DFT results

According to ωB97X-D3(BJ), the BBr<sub>3</sub> + TiCl<sub>4</sub> → BBr<sub>2</sub>Cl + TiBrCl<sub>3</sub> ligand-exchange transition state in the gas phase (singlet path, step 2 of 2) has a Ti-Br distance (bond that the reaction forms) of 2.43 Å and a Ti-Br Mayer bond order (bond that the reaction forms) of 0.90.